DFT results

compound  case  theory  remark  result
reaction Mo(PhEt)2* → Mo(PhEt)* + PhEt* on Mo(110) precovered with 9.1 H per nm²  1.75 nm² cell, PhEt: ethylbenzene  rev-vdW-DF2  this method missed its lab check on clean surfaces' barriers; the path may rise further; only an estimate, as no saddle converged  energy barrier for the surface reaction from the adsorbed initial state 1.24 eV
isolated neutral Ti–Pd atom pair  lowest electronic state found, positive if the Pd end is positive  scalar-relativistic r²SCAN  -  net electric dipole at a pair distance of 2 Å -2.35 D
gaseous ZnCl(NMe2)  name: chloro(dimethylamido)zinc  B2GP-PLYP-D3(BJ)//ωB97X-D3(BJ)  not checked against measurements  vertical ionization energy 8.10 eV; adiabatic ionization energy (AIE) 7.91 eV; AEA 0.55 eV; anion vertical electron detachment energy (VEDE) 1.79 eV
RuAl(110) (clean surface)  surface Ru atom (bonded to 6 Al and 4 Ru, and to C and O of the adsorbate; 0.1 Å above the adsorbate-free surface's top heavy atom) beside intact adsorbed EtCOOH, coverage 1.00 per nm²  PBEsol ΔSCF on r²SCAN+rVV10 geometries  its lab check passed, but had no case like this  Ru 3d5/2 core-level shift with respect to the substrate line 0.45 eV